DFT results

CH3NH_ads → CH2NH_ads + H_ads on aluminum-terminated Al3Ta(110) / optB88-vdW//rev-vdW-DF2 (remark: the same calculation in rev-vdW-DF2 missed its lab check) / reaction barrier measured from the adsorbed reactant: 1.92 eV
the reaction Ni(Cp)* → Ni* + (Cp)* on Ni-terminated δ-Ni2Si(100) (axes b < a < c) / r2SCAN+rVV10//rev-vdW-DF2 (remark: the same calculation in rev-vdW-DF2 missed its lab check; the saddle has no imaginary mode on a rigid slab) / reaction barrier measured from the adsorbed reactant: 0.65 eV
surface reaction CH3CHCH* → CH3CCH* + H* on the Al-terminated γ-TiAl(110) surface / RPBE//rev-vdW-DF2 (remark: the saddle is mainly another motion than the bond's breaking) / reaction barrier measured from the adsorbed reactant: 0.68 eV
reaction Ni(EtCp)2* → Ni(EtCp)* + (EtCp)* on Si-terminated NiSi2(111) / r2SCAN+rVV10//rev-vdW-DF2 (remark: the same calculation in rev-vdW-DF2 missed its lab check; the path may rise further; only an estimate, as no saddle converged) / reaction barrier measured from the adsorbed reactant: 0.81 eV / transition-state energy referenced to the vapor-phase reactant: -0.65 eV